the surface step SiCl3OC(CH3)(CHC(CH3)(O))* → Cl* + SiCl2OC(CH3)(CHC(CH3)(O))* on Ni/Si-terminated NiSi (010) (cell setting b < a < c) was studied in rev-vdW-DF2, where its Si-Cl distance in the transition state (breaking bond) equals 2.15 Å, its magnitude of the transition state's imaginary frequency (rigid slab) equals 124 cm-1, its net Bader charge on the adsorbate in the transition state equals -1.57 e and its zero-point correction to the forward barrier equals -0.01 eV.